Computed values

Crystal, Space group, Theory, Volume [Å³/atom]
Ga7AlP3As5, Pm, GFN1-xTB (tight binding), 23
PbGe3TeSe3, Cm, GGA-PBE, 28
Ge2Si3, #12, SevenNet-0 (machine-learned potential), 22
Si2GeC, P-4m2, MS2, 15